We ran r2SCAN on FeMnSi (space group P-62m, no. 189) and found that its bulk modulus K is 170 GPa.